Within rev-vdW-DF2, the band of the Si-H stretch of SiH bonded to three Ge (one mode per cell) at the reacting site before the step Si-H* + SiMe3(NMe2) → Si-SiMe3* + HNMe2 on Si0.5Ge0.5(100)-(2×1) with the single dangling bond of every dimer atom passivated by H (slab model with a cell area of 1.2 nm²) (remark: one random arrangement of the alloy) is found to have a harmonic wavenumber of 2080 cm-1.
The band of the antisymmetric Hf-N stretch of N bonded to two C and Hf (mixed with the rock of CH3 bonded to C; skeletal bend at N bonded to two C and Hf; one mode per cell) at the reacting site after the step Si-H* + Hf(NEtMe)4 → Si-Hf(NEtMe)3* + HNEtMe on Si(111), with one H on each top Si atom (1.2 nm² cell) was studied in DFT-PBEsol (remark: the product may have lower forms), where its harmonic wavenumber equals 569 cm-1.
Within DFT-r2SCAN, a pair made of N incorporated on the O sublattice and C incorporated on the Al sublattice in α-alumina (space group R-3c) (charge 0, C1 symmetry, local vibrational mode: the 2nd highest of 3) (remark: its lab check passed, but had no case like this) is found to have a harmonic wavenumber of 1137 cm-1, a harmonic wavenumber (¹⁵N in place of ¹⁴N at the defect's N) of 1135 cm-1 and a harmonic wavenumber (¹³C in place of ¹²C at the defect's C) of 1104 cm-1.
The band of the Si-O stretch of OH bonded to Si (mixed with the motion of the slab's own bonds; the lower in wavenumber of 2 such; one mode per cell) at the reacting site after the step O-H* + Hf(NEtMe)4 → O-Hf(NEtMe)3* + HNEtMe on amorphous SiO2 with 4.1 OH per nm² (1.5 nm² cell) was studied in rev-vdW-DF2 (remark: such values missed their lab check in r2SCAN+rVV10; one small patch, and a learned potential made the glass; the product may have lower forms), where its harmonic wavenumber equals 902 cm-1.